{"formula": "Ni3Lu4Si3I", "sg": "P-6m2, hexagonal", "xc": "r2SCAN", "volume [Å³/atom]": 19.2}
{"formula": "Ir2GeSb", "sg": "P21/m", "xc": "r2SCAN", "volume [Å³/atom]": 17.3}
{"formula": "Ba5O4 (130)", "sg": "I4/m, tetragonal", "xc": "r2SCAN", "work function [eV]": 2.28}
{"formula": "Heusler GaVRu2", "xc": "r2SCAN", "shear modulus [GPa]": 131, "Young's modulus [GPa]": 337}
{"formula": "V2Ta3Si3B", "sg": "P6_3/mcm, hexagonal", "xc": "LDA", "density [g/cm³]": 10.48, "energy above competing phases [meV/atom]": -33, "states at Fermi level [per eV per atom]": 0.53}
{"formula": "Sr6Te2O13", "sg": "P1, triclinic", "xc": "r2SCAN", "bulk modulus [GPa]": 88}
{"formula": "Ni4ScAs2 (10-17)", "sg": "R-3m, rhombohedral", "case": "no spin", "xc": "r2SCAN", "surface energy [J/m2]": 1.29}
{"formula": "ZrBa6O8", "sg": "Fm-3m, cubic", "xc": "r2SCAN", "formation energy [eV/atom]": -2.99}
{"formula": "GaScS3", "sg": "C2/c, monoclinic", "xc": "r2SCAN", "shear modulus [GPa]": 35, "Young's modulus [GPa]": 91}
{"formula": "Al4PtRu3 (112)", "sg": "Pmmm, orthorhombic", "xc": "r2SCAN", "work function [eV]": 4.80}
{"formula": "AlIrBa", "sg": "P4/nmm, tetragonal", "xc": "r2SCAN+rVV10", "density [g/cm³]": 7.95, "energy above competing phases [meV/atom]": 105, "cohesive energy [eV/atom]": 5.10, "states at Fermi level [per eV per atom]": 0.44}
{"formula": "Al20Ga3Nb5Hf2", "sg": "Cmmm, orthorhombic", "xc": "r2SCAN", "magnetic moment [μB/atom]": 0.00}